Formula & Space group & Case & Functional & Remark & Result \\
\hline
Au2CdGeS4 & No. 31 & (100) plane strained biaxially by -1.6% & DFT-r2SCAN & - & energy relative to the unstrained cell 2.137 meV/atom; mean in-plane stress, positive in tension -0.855 GPa \\
NiPt7 & No. 225 & [111] axis strained uniaxially by -2% & DFT-HSE06 & doubtful: the cells may be in different spin or electronic states, so their differences needn't come from the stated change & energy relative to the unstrained cell -74.30 meV/atom; uniaxial stress, positive in tension -6.771 GPa \\
CGe6Si3 & No. 160 & [0001] axis strained uniaxially by -1% & PET-OMat-S (machine-learned potential) & - & energy relative to the unstrained cell 0.996 meV/atom; uniaxial stress, positive in tension -1.574 GPa \\
alpha-MoNiO4 & - & (100) plane strained biaxially by +0.8% & SevenNet-l3i5 (machine-learned potential) & - & energy relative to the unstrained cell 0.806 meV/atom; mean in-plane stress, positive in tension 1.254 GPa \\
Fe2MoPt3 & No. 123 & (001) plane strained biaxially by -2.4% & DFT-PBEsol & doubtful & energy relative to the unstrained cell 21.75 meV/atom \\
RbSc5Se4Te4 & No. 8 & (001) plane strained biaxially by +1.2% & DFT-r2SCAN & - & energy relative to the unstrained cell 1.827 meV/atom; mean in-plane stress, positive in tension 0.890 GPa \\
CoHf3SSeTi3 & No. 174 & (0001) plane strained biaxially by -1.6% & PET-OMAD-S (machine-learned potential) & - & energy relative to the unstrained cell 4.061 meV/atom; mean in-plane stress, positive in tension -2.514 GPa \\
Li2O7Si3 & No. 57 & [100] axis strained uniaxially by +0.8% & rigid-ion Morse (force field) & - & energy relative to the unstrained cell 0.183 meV/atom; uniaxial stress, positive in tension 0.600 GPa \\